DFT results

Q: What does HSE give for a substitutional B impurity at the C site (next to 2 Nb, 3 Ta and 1 Ti) in Ta3Nb2TiC6 (P-1) (site fraction 1/12)?
A: The near-Fermi-level density of states (DOS, window half-width ≈ 0.4 eV) is 0.276 states/eV per atom.

Task: estimate the GGA-PBEsol result for ordered Hf0.5Zr2.5Ru2 (P4/mmm).
Answer: near-Fermi-level density of states (DOS, window half-width ≈ 0.4 eV) 0.601 states/eV per atom, Hill-averaged shear modulus GH 74.84 GPa, E_VRH 195.4 GPa, single-crystal elastic constant C11 314.8 GPa, single-crystal elastic constant C12 100.7 GPa and single-crystal elastic constant C13 107.3 GPa